Computed values

r2SCAN+rVV10 run on Sn2SSe (space group Amm2), sheet, 2 layers (remark: doubtful) finished: hole mass (harmonic mean over directions) = 0.129 m_e
PBE+U run on YLuV2O8 (space group I-4) finished: hole mass (harmonic mean over directions) = 2.199 m_e
PBEsol run on cubic K2AgSbCl6 finished: hole mass (harmonic mean over directions) = 0.348 m_e, highest zone-centre vibration of the computed cell = 281.2 cm⁻¹
r2SCAN+D3(BJ) run on Sb3GaSeS3Te2 (space group Cm) finished: hole mass (harmonic mean over directions) = 0.576 m_e, energy of mixing from Sb3GaSe4Te2 and Sb3GaS4Te2 in the Cm structure = 13.28 meV/atom
rev-vdW-DF2 run on Sc2Ge2S5 (space group P-3m1), sheet, 2 ML finished: hole mass (harmonic mean over directions) = 0.761 m_e
PBE+D3(BJ) run on SnPtS4 (space group C2/m), sheet, 1 layer finished: hole mass (harmonic mean over directions) = 0.476 m_e
r2SCAN run on LuInAl2O6 (space group R3) finished: hole mass (harmonic mean over directions) = 2.187 m_e, energy of mixing from LuAlO3 and InAlO3 in the R3c structure = 14.07 meV/atom
PBE run on CdGeBr4Cl2, sheet (remark: doubtful) finished: hole mass (harmonic mean over directions) = 2.104 m_e